rock-salt RbBr (Fm-3m): calculated and measured properties

Debye temperature: calculated: vdW-DF-cx 128 K; PBE 133.4 K; r2SCANh 140 K; HSE06 137 K; PBE+D3 129 K; PBEsol 138.1 K; r2SCAN0 141 K; r2SCAN 133 K; PBE0 136 K; r2SCAN+rVV10 133 K; rVV10 131 K; LDA 148.4 K; vdW-DF3-opt2 133 K; MS2 134 K | experiment: 136.3 K (NaCl structure, 0 K, from elastic constants, low-temperature limit); 131 K (calorimetric, low-temperature limit); 128.5 K (rock salt, from elastic constants)